clean, 2×1-reconstructed (001) face of silicon, band of the Sn-H stretch of SnH3 bonded to Si (the higher in wavenumber of 2 such; one mode per cell) at the reacting site after the step SnH4(g) → SnH3* + H* (at the two atoms of one dimer (bare Si and bare Si)), 2.4 nm² cell | rev-vdW-DF2 (remark: the product may have lower forms) | mean bond distance of the stretching bonds 1.724 angstrom
β-Si$_{3}$N$_{4}$(0001) surface terminated with 6.0 NH$_{2}$ and 6.0 NH per nm², band of the N-H stretch of hydrogen-bonded NH bonded to two Si (the lower in wavenumber of 2 such; one mode per cell) at the reacting site after the step N-H* + SiH2I2 → N-SiH2I* + HI, 1.5 nm² cell | r2SCAN+rVV10 (remark: the product may have lower forms) | mean bond distance of the stretching bonds 1.029 angstrom | Cartesian interatomic force constant along the bond 34.6 eV/Å² | H···N hydrogen-bond length 1.89 angstrom